## Si diffusion along the Σ11 [1-10] symmetric tilt boundary with a (113) boundary plane in fcc Cu
RPBE results
remark: the same calculation in r2SCAN missed its lab check
E_seg relative to the most stable bulk Cu site (negative = bound): -0.06 eV

## interfacial diffusion of Ru at the Cu(111)/TaN(0001) coincidence interface with Ta-terminated WC-type TaN, 4:3 heterointerface supercell, azimuthal angle 30°, misfit strain of -0.6% and -0.6% accommodated in TaN
r2SCAN results
remark: this method missed its lab check; an idealized interface; may depend on the cell's width
E_seg relative to the most stable bulk Cu site (negative = bound): -1.05 eV

## diffusion of Ti along the Cu(111)–β-Si3N4(0001) coincidence boundary, 9:1 heterointerface supercell, azimuthal angle 0°, misfit strain of -0.3% and -0.3% accommodated in Si3N4
PBEsol results
remark: the same calculation in r2SCAN missed its lab check; an idealized interface
E_seg relative to the most stable bulk Cu site (negative = bound): -0.73 eV